{"formula": "NbV7Pd", "sg": "Imm2", "xc": "WC", "remark": "doubtful: it includes the strain energy of another functional's geometry", "excess enthalpy over a mechanical mixture of I4/mmm Nb8Pd and I4/mmm V8Pd [meV atom⁻¹]": 15.78}